AlSi (P21/m) by r²SCAN → density 2.41 g/cm³, energy above competing phases 82 meV/atom, cohesive energy 4.05 eV/atom, states at Fermi level 0.18 per eV per atom
ThC (Cmcm) by r²SCAN → density 10.34 g/cm³, energy above competing phases 198 meV/atom, cohesive energy 6.99 eV/atom, states at Fermi level 0.24 per eV per atom; vs observed: ThC (Fm-3m): density 10.65 g/cm³ (given as specific gravity), cohesive energy 1435 kJ/mol (heats of formation)
kusachiite (bismuth cuprate) by r²SCAN+U → density 8.57 g/cm³, energy above competing phases -29 meV/atom; vs observed: density 8.56 g/cm³
Y2AgCuO4 (P-4m2, No. 115) by r²SCAN → density 6.48 g/cm³, energy above competing phases 80 meV/atom, cohesive energy 5.83 eV/atom, states at Fermi level 0.09 per eV per atom
V4Pd5Cu (P4/m) by r²SCAN → density 9.27 g/cm³, energy above competing phases 40 meV/atom, cohesive energy 4.52 eV/atom, states at Fermi level 0.85 per eV per atom
Ca2La3V3O13 (P63/m) by r²SCAN → density 4.69 g/cm³, energy above competing phases 47 meV/atom, cohesive energy 6.42 eV/atom, states at Fermi level 0.53 per eV per atom
Sc2CoP (Amm2) by r²SCAN → density 4.46 g/cm³, energy above competing phases 36 meV/atom, cohesive energy 4.99 eV/atom, states at Fermi level 0.44 per eV per atom
Ca3MoO5 (P3, No. 143) by r²SCAN → density 4.16 g/cm³, energy above competing phases 119 meV/atom, cohesive energy 5.68 eV/atom
WBi3 (P3m1) by r²SCAN+rVV10 → density 11.00 g/cm³, energy above competing phases 50 meV/atom, cohesive energy 3.96 eV/atom, states at Fermi level 0.21 per eV per atom
WSbO5 (P21/c, No. 14) by r²SCAN+rVV10 → density 7.37 g/cm³, energy above competing phases 22 meV/atom, cohesive energy 5.62 eV/atom
Y2Zr2O7 (P-1) by r²SCAN → density 5.42 g/cm³, energy above competing phases 47 meV/atom, cohesive energy 7.38 eV/atom
lanthanum(III) fluoride (Fm-3m, No. 225) by r²SCAN → density 6.61 g/cm³, energy above competing phases 146 meV/atom, cohesive energy 6.00 eV/atom; vs observed: LaF3 (P-3c1): density 5.94 g/cm³ (given as specific gravity), cohesive energy 6.13 eV per atom (heats of formation)
NiAs-type MnSb (P63/mmc) by r²SCAN → density 6.79 g/cm³, energy above competing phases -22 meV/atom, cohesive energy 3.12 eV/atom, states at Fermi level 0.41 per eV per atom; vs observed: density 6.9 g/cm³ (hexagonal, 298 K)
Swarts reagent (P4/nmm, No. 129), spin-restricted by r²SCAN+rVV10 → density 4.72 g/cm³, cohesive energy 3.78 eV/atom; vs observed: SbF3 (Ama2): cohesive energy 352 kcal/mol (298 K); SbF3 (orthorhombic, Ama2): density 4.379 g/cm³ (294 K)
Fe2O(AsO4) (C2/c) by r²SCAN+U → density 4.59 g/cm³, energy above competing phases 29 meV/atom
Mo4O3(PO4)2 (P-1, No. 2) by r²SCAN+U → density 5.11 g/cm³, energy above competing phases 65 meV/atom